threefold-coordinated Si atom with one dangling bond and three Si neighbours, near the interface between HfO$_2$ and Si(001), 0.6 Å into the Si from interface 1, the upper (001) face of Si against HfO2, total charge 0, reaction: Si• + HCl → Si-Cl + H by DFT-r2SCAN (remark: one path at one site in one model; the bonds that change differ from those named; the released atom ends up bonded, not free; not checked against measurements) -> initial-state energy relative to the isolated neutral dangling bond and gas-phase HCl 1.07 eV, FS energy referenced to the separated reactants, neutral dangling bond and gas-phase HCl -0.33 eV